Relaxed structures from a DFT study of the reaction HI* + O* → OH* + I* on Mo(110) precovered with 10.7 O per nm²

They can include metastable forms and reference structures, such as a clean host or a free molecule. Learned potentials proposed many of the starting structures, and made any amorphous part.

A slab (Mo64O12), relaxed in rev-vdW-DF2 with the first 32 atoms held:
76
Lattice="10.9074 0 0 -3.6358 10.2836 0 0 0 22.5" pbc="T T F"
Mo 0 0 6
Mo 2.727 0 6
Mo 5.454 0 6
Mo 8.181 0 6
Mo -0.909 2.571 6
Mo 1.818 2.571 6
Mo 4.545 2.571 6
Mo 7.272 2.571 6
Mo -1.818 5.142 6
Mo 0.909 5.142 6
Mo 3.636 5.142 6
Mo 6.363 5.142 6
Mo -2.727 7.713 6
Mo 0 7.713 6
Mo 2.727 7.713 6
Mo 5.454 7.713 6
Mo 0.909 1.285 8.226
Mo 3.636 1.285 8.226
Mo 6.363 1.285 8.226
Mo 9.089 1.285 8.226
Mo 0 3.856 8.226
Mo 2.727 3.856 8.226
Mo 5.454 3.856 8.226
Mo 8.181 3.856 8.226
Mo -0.909 6.427 8.226
Mo 1.818 6.427 8.226
Mo 4.545 6.427 8.226
Mo 7.272 6.427 8.226
Mo -1.818 8.998 8.226
Mo 0.909 8.998 8.226
Mo 3.636 8.998 8.226
Mo 6.363 8.998 8.226
Mo -0.901 2.553 10.431
Mo 9.084 5.141 10.438
Mo -3.6 10.266 10.411
Mo 5.461 0.002 10.484
Mo 8.187 0.015 10.46
Mo 1.824 2.552 10.481
Mo 4.562 2.556 10.475
Mo 7.279 2.575 10.5
Mo 0.916 5.123 10.486
Mo 3.668 5.116 10.487
Mo 6.41 5.142 10.464
Mo -2.721 7.723 10.451
Mo 0.009 7.704 10.477
Mo 2.759 7.689 10.495
Mo 5.494 7.702 10.487
Mo -0.904 10.278 10.465
Mo 9.201 1.223 12.557
Mo -0.872 6.465 12.637
Mo 3.647 8.913 12.645
Mo 3.709 1.218 12.704
Mo 0.906 1.362 12.671
Mo 5.481 3.74 12.695
Mo 2.826 3.815 12.73
Mo 8.277 3.797 12.668
Mo 0.022 3.937 12.656
Mo 4.621 6.25 12.749
Mo 1.921 6.381 12.737
Mo 0.927 8.918 12.728
Mo 6.345 8.973 12.659
Mo -1.83 9.071 12.725
Mo 7.448 6.397 12.77
Mo 6.447 1.042 12.882
O 7.855 2.113 13.808
O 6.841 4.783 13.818
O 4.993 7.94 13.814
O 5.002 0.27 13.948
O 2.193 0.43 13.887
O 4.174 2.864 13.907
O 1.307 2.98 13.856
O 3.217 5.444 13.95
O 0.41 5.546 13.862
O 2.291 8.04 13.9
O 7.673 8.043 13.869
O -0.524 8.057 13.878
